Simulation summary

compound & space group & method & calculated VBM–CBM gap [eV] \\
\hline
Na2KScF6 & Fm-3m & DFT (PBE) & 5.16 \\